DFT results

LaPd4In2Sn in R-3m / DFT-r2SCAN / mean atoms-in-molecules (AIM) basin volume for La: 22.9 Å³ / mean atoms-in-molecules (AIM) basin volume for Pd: 21.2 Å³ / mean atoms-in-molecules (AIM) basin volume for In: 19.4 Å³ / mean atoms-in-molecules (AIM) basin volume for Sn: 16.8 Å³